Computed values

Crystal  Space group  Method  Result
Fr₂RbScCl₆  Fm-3m  r2SCAN+rVV10 shifted to the HSE06 gap  refractive index at long wavelengths 1.67; electronic permittivity 2.78; refractive index at 589 nm 1.69; Abbe number 41; onset of direct absorption at 1 per μm 5.95 eV; computed onset above band gap 0.21 eV
C13H16ClNOS  P-1  r2SCAN+rVV10 shifted to the HSE06 gap  refractive index at long wavelengths 1.75; electronic permittivity 3.07; refractive index at 589 nm 1.79; birefringence at long wavelengths 0.140; birefringence at 589 nm 0.151; Abbe number 28
Cs2PtI2Br4  I4/mmm  r2SCAN+rVV10 shifted to the HSE06 gap  refractive index at long wavelengths 2.23; electronic permittivity 4.98; refractive index at 589 nm 2.67; birefringence at long wavelengths 0.181; birefringence at 589 nm 0.447; onset of direct absorption at 1 per μm 2.14 eV
LaCeCu2O2Te2  P4mm  r2SCAN shifted to the HSE06 gap  refractive index at long wavelengths 2.64; electronic permittivity 6.96; refractive index at 589 nm 2.85; birefringence at long wavelengths 0.046; birefringence at 589 nm 0.064; onset of direct absorption at 1 per μm 2.17 eV
Y₆O₅F₈  C222  r2SCAN shifted to the HSE06 gap  refractive index at long wavelengths 1.71; electronic permittivity 2.92; refractive index at 589 nm 1.72; birefringence at long wavelengths 0.037; birefringence at 589 nm 0.040; Abbe number 62
LuYO3  Pnma  r2SCAN shifted to the HSE06 gap  refractive index at long wavelengths 1.97; electronic permittivity 3.89; refractive index at 589 nm 2.00; birefringence at long wavelengths 0.049; birefringence at 589 nm 0.052; Abbe number 46
CsMgInF₆  Imma  r2SCAN shifted to the HSE06 gap  refractive index at long wavelengths 1.44; electronic permittivity 2.07; refractive index at 589 nm 1.45; birefringence at long wavelengths 0.011; birefringence at 589 nm 0.011; Abbe number 87
Ce2AcNpO8  Pmmm  r2SCAN shifted to the HSE06 gap  refractive index at long wavelengths 2.28; electronic permittivity 5.19; refractive index at 589 nm 2.38; birefringence at long wavelengths 0.196; birefringence at 589 nm 0.215; Abbe number 14